Calculated properties

We ran r²SCAN on orthorhombic AlMg2Ba [Cmcm] and found that its imaginary part of the interband dielectric function at 3 eV is 7.7 and its imaginary part of the interband dielectric function at 5 eV is 3.1.